DFT results

TlUO3 (Pm-3m), (100) surface by DFT-r2SCAN => ionization potential (IP) 3.78 eV
monoclinic barium palladium phosphide (BaPd$_3$P$_2$) (C2/m), (51$\bar{2}$)-oriented surface by DFT-r2SCAN (remark: perhaps lowered by a distortion) => surface formation energy 0.76 J m⁻²
CaCoSi2 (P21/m) by DFT-r2SCAN => cell volume per atom 16.4 Å³/atom
monoclinic scandium dioxide (C2/m), (201)-oriented surface by r2SCAN+rVV10 => surface formation energy 1.28 J m⁻²